crystal & system & theory & result \\
\hline
first transition state in the aqueous cleavage of the Ge-Ge bond of GeH(OH)2-GeH3 (a cluster model of germanium) by acid hydrolysis with H3O⁺ & 3 further explicit waters, etchant at 1 mol/L, direct path with no adduct; at this point: Ge-O forms, Ge-Ge breaks and H transfer & B3LYP-D4/C-PCM & internuclear distance of the scissile Ge–Ge bond to the leaving group 3.399 Å; imaginary frequency magnitude 95 cm^-1; bond-forming Ge–O distance 1.818 Å; attack angle relative to the bond to the leaving group 169 deg \\
second intermediate in the aqueous cleavage of the Ge-Ge bond of GeH2-Ge on an edge of a ten-atom cage cut from germanium and capped with H, as on a (100) face (a cluster model of germanium) by water & 3 further explicit waters, in pure water, direct path with no adduct; at this point: with the bond broken and a new group on the center & B3LYP-D4/C-PCM & internuclear distance of the scissile Ge–Ge bond to the leaving group 4.215 Å; germanium–oxygen distance in the new bond 1.908 Å; ∠(new ligand–central atom–leaving group) 46 deg \\